Calculated properties

P31c Si3N4(10-10) on Pcca BiGaO3(001) by r2SCAN+rVV10 => work of separation 2.34 J/m², shortest distance across 1.65 Å, interface dipole 1.49 eV